{"formula": "Pb2TiNbO6", "sg": "#123", "xc": "PBE", "near-Fermi-level density of states (DOS, window half-width ≈ 0.2 eV) [states/eV per atom]": 0.255, "DOS spin polarization near E_F [%]": 2.77, "largest atomic spin magnetic moment [Bohr magnetons]": 0.059}